the gas-phase dissociative electron attachment e⁻ + MoH2Cl3 → MoH2Cl2 + Cl⁻; PBE0-D3(BJ)//ωB97X-D3(BJ) (remark: not checked against measurements); thermochemical threshold energy at 0 K: -0.21 eV
gas-phase electron-impact dissociative ionization e + PtBr4 → PtBr3⁺ + Br + 2e; PBE0-D3(BJ)//ωB97X-D3(BJ) (remark: not checked against measurements; a ground state's spin is unsure); thermochemical threshold energy at 0 K: 11.32 eV
gas-phase dissociative electron attachment e⁻ + SnMe3(NCO) → SnMe3 + NCO⁻; r2SCAN-D4//ωB97X-D3(BJ) (remark: not checked against measurements); thermochemical threshold energy at 0 K: 0.67 eV
the gas-phase dissociative ionization e⁻ + SiH2Cl2 → SiHCl2⁺ + H + 2 e⁻; PBE0-D3(BJ)//ωB97X-D3(BJ) (remark: not checked against measurements); thermochemical threshold energy at 0 K: 11.57 eV